First-principles data

Calculations on GaGe2P (R3m) with HSE06 yield a computed minimum vertical gap between the valence and conduction bands of 1.32 eV, a computed band gap with SOC of 1.07 eV, a mass density of 4.70 g/cm3 and a decomposition energy ΔEd (compound minus competing phases) of 50 meV per atom.

With r2SCAN, we obtain for CaMg4ZnN4 (P63/mmc) a computed minimum vertical gap between the valence and conduction bands of 1.96 eV.

With PBE0, we obtain for β-Y2Si2O7 (C2/m) a computed minimum vertical gap between the valence and conduction bands of 7.37 eV, a mass density of 4.02 g/cm3 and a decomposition energy ΔEd (compound minus competing phases) of -21 meV per atom. When it is measured, the density is 4.05 g/cm³ (keiviite, monoclinic, thortveitite group).

With r2SCAN, we obtain for K3La2Cd4As3Se4 (P-3m1) a computed minimum vertical gap between the valence and conduction bands of 0.14 eV.